crystal; space group; functional; result
MgHf₂Pd₂; P4/mbm, #127; DFT-r2SCAN; "first-neighbor distance r(Hf–Pd) 2.74 Å; first-neighbor distance r(Mg–Pd) 2.98 Å"
TlCr2SnO8; C2/m; r²SCAN+U; calculated Eg 0.00 eV
ZrPd₄Au₃; I4/mmm, #139; DFT-r2SCAN; "mean net atomic charge of Zr from Bader analysis 1.85 e; mean net atomic charge of Pd from Bader analysis -0.23 e; mean net atomic charge of Au from Bader analysis -0.31 e"
ScCu₈; I4/mmm, #139; DFT-r2SCAN; "average QTAIM atomic volume of Sc 9.8 Å^3; average QTAIM atomic volume of Cu 12.9 Å^3"
ZnIn₆Sn; C2/m, #12; DFT-r2SCAN; "optical reflectivity R at 450 nm 90 %; optical reflectivity R at 550 nm 89 %; optical reflectivity R at 633 nm 88 %; optical reflectivity R at 650 nm 88 %"
La3Cu3Sb4; I-43d; DFT-r2SCAN; CBM effective mass 0.28 mₑ
La₁₂Co₆Te; Im3̄, #204; DFT-r2SCAN; "closest Co–Co contact distance 2.26 Å; first-neighbor distance r(La–Co) 2.76 Å; first-neighbor distance r(La–Te) 3.79 Å"
Na₂YF₆; P6̄2m, #189; DFT-r2SCAN; density of states at the Fermi level 0.83 per eV per atom